Computed values

conversion of surface-bound cyclo[CCHCHCHCH] to cyclo[CCCHCHCH] by O adatoms, with OH* as co-product, on Rh(100) was studied in harmonic transition-state theory on RPBE//rev-vdW-DF2, where its log10 of the forward reaction rate per site in s⁻¹ at unit coverages and 200 °C equals 1.0, its log10 of the forward reaction rate per site in s⁻¹ at unit coverages and 300 °C equals 3.0, its log10 of the forward reaction rate per site in s⁻¹ at unit coverages and 400 °C equals 4.4 and its log10 of the reverse reaction rate per site in s⁻¹ at unit coverages and 300 °C equals 2.8.